DFT results

Calculations on the transition state of the gas-phase protolysis Ti(N(CH3)2)2Cl2 + HI → Ti(N(CH3)2)2ClI + HCl (singlet PES) with ωB97X-D3(BJ) yield a H-Cl distance (forming bond) of 1.64 Å and a H-Cl Mayer bond order (forming bond) of 0.35.